DFT results

When Cs₂TmNpSe₄ [P2/m] is calculated with r2SCAN+rVV10 shifted to the HSE06 gap, the static refractive index n(0) is 2.33, the optical dielectric constant is 5.43, the n(589 nm) is 2.52, the static electronic birefringence is 0.243, the birefringence (λ = 589 nm) is 0.275 and the direct optical absorption onset E_onset at 1 μm⁻¹ is 1.53 eV.
We ran r2SCAN+U+rVV10 shifted to the HSE06 gap on SrCoCl4 [I41/a] and found that its static refractive index n(0) is 1.76, its optical dielectric constant is 3.08, its n(589 nm) is 1.78, its static electronic birefringence is 0.016, its birefringence (λ = 589 nm) is 0.018 and its Vd is 40.
We ran r2SCAN+rVV10 shifted to the HSE06 gap on C₂₃H₁₅BrO [P2₁] and found that its static refractive index n(0) is 2.01, its optical dielectric constant is 4.03, its n(589 nm) is 2.15, its static electronic birefringence is 0.420, its birefringence (λ = 589 nm) is 0.493 and its Vd is 7.9.
When C₂₀H₁₆N₆O₈S₂ [P-1] is calculated with r2SCAN+rVV10 shifted to the HSE06 gap, the static refractive index n(0) is 1.90, the optical dielectric constant is 3.61, the n(589 nm) is 2.03, the static electronic birefringence is 0.556, the birefringence (λ = 589 nm) is 0.747 and the direct optical absorption onset E_onset at 1 μm⁻¹ is 2.25 eV.
When MgGe₂O₅ [C2/c] is calculated with r2SCAN shifted to the HSE06 gap, the static refractive index n(0) is 1.81, the optical dielectric constant is 3.27, the n(589 nm) is 1.83, the static electronic birefringence is 0.028, the birefringence (λ = 589 nm) is 0.030 and the Vd is 50.
We ran r2SCAN+rVV10 shifted to the HSE06 gap on FrLiMnSe₂ [I-4m2] and found that its static refractive index n(0) is 2.17, its optical dielectric constant is 4.71, its n(589 nm) is 2.28, its static electronic birefringence is 0.089, its birefringence (λ = 589 nm) is 0.121 and its Vd is 14.
We ran r2SCAN shifted to the HSE06 gap with spin–orbit coupling on PoCl₆F₂ [P-1] and found that its static refractive index n(0) is 2.14, its optical dielectric constant is 4.57, its n(589 nm) is 2.36, its static electronic birefringence is 0.648, its birefringence (λ = 589 nm) is 0.889 and its direct optical absorption onset E_onset at 1 μm⁻¹ is 1.66 eV.
We ran r2SCAN+rVV10 shifted to the HSE06 gap on BaSnBr₆ [C2/m] and found that its static refractive index n(0) is 2.06, its optical dielectric constant is 4.25, its n(589 nm) is 2.20, its static electronic birefringence is 0.164, its birefringence (λ = 589 nm) is 0.238 and its direct optical absorption onset E_onset at 1 μm⁻¹ is 2.49 eV.
We ran r2SCAN shifted to the HSE06 gap on TlCoZrS₃ [P2₁/m] and found that its static refractive index n(0) is 3.01, its optical dielectric constant is 9.05, its n(589 nm) is 3.34, its static electronic birefringence is 0.511, its birefringence (λ = 589 nm) is 0.490 and its direct optical absorption onset E_onset at 1 μm⁻¹ is 1.19 eV.
When Na₃Li₃Ti₂F₁₂ [P-1] is calculated with r2SCAN+U shifted to the HSE06 gap, the static refractive index n(0) is 1.42, the optical dielectric constant is 2.01, the n(589 nm) is 1.43, the Vd is 75, the direct optical absorption onset E_onset at 1 μm⁻¹ is 8.05 eV and the calculated onset energy in excess of the band gap Eg is 4.70 eV.
When RaSi₆ON₈ [Imm2] is calculated with r2SCAN shifted to the HSE06 gap, the static refractive index n(0) is 1.96, the optical dielectric constant is 3.83, the n(589 nm) is 1.99, the static electronic birefringence is 0.014, the birefringence (λ = 589 nm) is 0.014 and the Vd is 48.
When Ca₄As₂S [I-42d] is calculated with r2SCAN shifted to the HSE06 gap, the static refractive index n(0) is 2.67, the optical dielectric constant is 7.13, the n(589 nm) is 3.03, the static electronic birefringence is 0.046, the birefringence (λ = 589 nm) is 0.089 and the direct optical absorption onset E_onset at 1 μm⁻¹ is 2.50 eV.